BaAl$_{2}$(P$_{2}$O$_{7}$)$_{2}$ (space group P-1) by DFT-r2SCAN -> α$_{e}$ 3.19, electron-polaron binding energy E$_{b}$ 207 meV, electron polaron mass 1.3 m0, Fröhlich α (holes) 8.52, mean longitudinal optical phonon energy 62 meV
AlSbO$_{4}$ (aluminum antimonate) (space group I4$_{1}$md) by DFT-r2SCAN -> centre wavenumber of the strongest Raman band 777 cm-1, % of total integrated Raman intensity in the dominant peak 33, Raman scattering efficiency of the most intense mode 96 ×10⁻⁹ per cm per sr, total Raman scattering efficiency 290 ×10⁻⁹ per cm per sr, mean ε$_{∞}$ 3.67
MgZnTeSe (space group R3m), electrons by r2SCAN with spin–orbit coupling -> Seebeck coefficient at 900 K and a carrier concentration of 1e+18 cm⁻³ -445 uV/K, Seebeck coefficient at 900 K and a carrier concentration of 1e+19 cm⁻³ -262 uV/K, Seebeck coefficient at 900 K and a carrier concentration of 1e+20 cm⁻³ -158 uV/K
arsenopyrite-type FeAsTe, at a temperature of 300 K by DFT-r2SCAN -> 50% thermal conductivity accumulation frequency at 100 nm grain size 91 cm-1, 90% thermal conductivity accumulation frequency at 100 nm grain size 178 cm-1
alpha-thorium tetrachloride by r2SCAN+rVV10 -> single-axis rms displacement u$_{rms}$ (Th, 298 K) 0.104 Å, single-axis rms displacement u$_{rms}$ (Cl, 298 K) 0.128 Å
InAl$_{2}$P$_{3}$ (space group Cc), at a temperature of 600 K by DFT-r2SCAN -> phonon thermal conductivity 11 W/(m K), isotopically pure κ$_{ph}$ 11 W/(m K), lattice thermal conductivity at a grain size of 100 nm 4.4 W/(m K), lattice thermal diffusivity 5.9 mm²/s, isochoric heat capacity per unit volume 1.80 MJ/(m³ K), mode-heat-capacity-weighted average anharmonic linewidth as a percentage of frequency 1.1
RbSH (rubidium hydrosulfide) (space group P2$_{1}$/m), free holes by HSE06 with spin–orbit coupling -> Seebeck coefficient at 300 K and a carrier concentration of 1e+18 cm⁻³ 571 uV/K, Seebeck coefficient at 300 K and a carrier concentration of 1e+19 cm⁻³ 376 uV/K, Seebeck coefficient at 300 K and a carrier concentration of 1e+20 cm⁻³ 203 uV/K, Seebeck coefficient at 300 K and a carrier concentration of 1e+21 cm⁻³ 89 uV/K
NiSbF$_{5}$ (space group P-1) by r2SCAN+U (remark: without LO-TO splitting) -> highest phonon wavenumber at q = 0 (without LO–TO splitting) 532 cm-1
RbAg$_{2}$FeV$_{2}$O$_{8}$ (space group P-3), at a temperature of 300 K by r2SCAN+U -> phonon thermal conductivity 1.7 W/(m K), isotopically pure κ$_{ph}$ 1.7 W/(m K), lattice thermal conductivity at a grain size of 100 nm 1.4 W/(m K), lattice thermal diffusivity 0.71 mm²/s, isochoric heat capacity per unit volume 2.38 MJ/(m³ K), mode-heat-capacity-weighted average anharmonic linewidth as a percentage of frequency 4.6
Cu$_{2}$GaAlSe$_{2}$S$_{2}$ (space group C2) by DFT-r2SCAN -> largest electro-optic tensor element r$_{ij}$ 1.97 pm/V, max. electro-optic FOM (n³r) 39.0 pm/V, maximum n³r/ε with ε along the applied field 4.10 pm/V
MgZnS$_{2}$ (space group I-42d) by DFT-r2SCAN -> largest squared electromechanical coupling factor for thickness-shear vibration 2.2 %, highest e$_{31}$,f under substrate clamping 0.25 C/m², maximum harvesting FOM (e$_{31}$,f)²/(ε_0ε_r) 0.95 GPa
antiperovskite Sr$_{3}$BiN by HSE06 with spin–orbit coupling -> thermoelectric power of the undoped crystal at 300 K 264 uV/K, thermoelectric power of the undoped crystal at 600 K 116 uV/K, thermoelectric power of the undoped crystal at 900 K 52 uV/K
artroeite (PbAl(OH)$_{2}$F$_{3}$) by r2SCAN+rVV10 -> single-axis rms displacement u$_{rms}$ (Pb, 298 K) 0.106 Å, single-axis rms displacement u$_{rms}$ (Al, 298 K) 0.094 Å, single-axis rms displacement u$_{rms}$ (O, 298 K) 0.102 Å, single-axis rms displacement u$_{rms}$ (H, 298 K) 0.152 Å, single-axis rms displacement u$_{rms}$ (F, 298 K) 0.124 Å
Ag6SiO4(SeO4) (space group I41/amd) by HSE06 with spin–orbit coupling -> σ/τ (undoped, 600 K) 0.0016 ×10¹⁸ per Ω m s, σ/τ (undoped, 900 K) 0.039 ×10¹⁸ per Ω m s
Ba2ZnBiAs (space group P21/m) by r2SCAN+rVV10 -> F$_{vib}$ including zero-point energy at 50 K 16 meV atom⁻¹, F$_{vib}$ including zero-point energy at 100 K 8 meV atom⁻¹, F$_{vib}$ including zero-point energy at 200 K -24 meV atom⁻¹, F$_{vib}$ including zero-point energy at 298 K -68 meV atom⁻¹, F$_{vib}$ including zero-point energy at 600 K -246 meV atom⁻¹, F$_{vib}$ including zero-point energy at 1000 K -543 meV atom⁻¹
YAlSe$_{3}$ (space group Pm) by r2SCAN and r2SCAN+rVV10 -> high-frequency dielectric constant 5.50, lattice contribution to the static dielectric constant 5.90, refractive index (RI) 2.35, birefringence Δn 0.259, R (below E$_{g}$) 0.162, electronic polarizability 19.9 Å³ per formula unit